{"compound": "As1 C2 Hf4 Te1", "space_group": "P-6m2", "system": "titanium replacing hafnium (Ti_Hf) (site 1 of 2), 1 in 16", "method": "OFR2", "remark": "doubtful: it includes the strain energy of another functional's geometry", "substitution energy [eV]": 0.32}
{"compound": "pyrite-type RuO2", "system": "selenium replacing ruthenium (Se_Ru), 1 in 8", "method": "r2SCAN+SOC", "remark": "doubtful: it includes the strain energy of another functional's geometry", "substitution energy [eV]": 3.25}
{"compound": "Ti4O5", "space_group": "I4/m", "system": "W substituting for Ti, 1 in 16", "method": "PET-MAD-S 1.6 (machine-learned potential)", "substitution energy [eV]": 4.13}
{"compound": "YCuS2", "space_group": "Pnma", "system": "Se substituting for S (4-fold site), 1 in 16", "method": "LAK", "remark": "doubtful: it includes the strain energy of another functional's geometry", "substitution energy [eV]": 0.65}